First-principles data

Task: estimate the DFT-HSE06 result for substitutional germanium on the zirconium site adjacent to substitutional magnesium on the zirconium site in monoclinic ZrO2 (charge -1, spin 1/2, about C1 symmetry, nucleus: Zr with 7 O at 2.01 to 2.33 Å, 2.16 Å from the atom with the most spin) (remark: this charge is never the stable one).
Answer: quadrupolar coupling constant of ⁹¹Zr -39.2 MHz, η_EFG 0.60, ∫(ρ↑ − ρ↓) dV over the atom's Voronoi cell -0.018 electrons, site-projected net spin of s character (PAW sphere) -0.003 electrons, net p-electron spin within the atom's projector augmented-wave sphere -0.001 electrons and d-orbital spin population in the atom's PAW sphere -0.013 electrons